## CH2CH(CH2)O on Mo(111)
RPBE//rev-vdW-DF2 results
remark: the same calculation in rev-vdW-DF2 missed its lab check
reaction energy to form it from the gases CH4, H2O and H2: 2.95 eV

## Rh(acac) adsorbed on Rh(211), acac: acetylacetonate
optB88-vdW//rev-vdW-DF2 results
remark: the same calculation in rev-vdW-DF2 missed its lab check
E_form using solid Rh and CH4, H2O and H2 gases as references: 3.81 eV

## flake-C13 adsorbed on Ru(10-15), flake-C13: three fused rings of six bare carbon atoms, around one that they share
r²SCAN+rVV10//rev-vdW-DF2 results
remark: the same calculation in rev-vdW-DF2 missed its lab check
ΔEf [CH4(g)/H2(g) reference]: 20.39 eV

## interstitial fluorine in amorphous InGaZnO4 quenched at 270 K/ps, at a site where it rests at charge -1 as a fluoride ion, with F bonded to Ga at 1.97 Å, Ga at 2.03 Å, Fermi level at the conduction band minimum, against ½F2
HSE06 results
remark: a learned potential made the glass; not checked against measurements; one site in one model
E_f (q = -1): -3.47 eV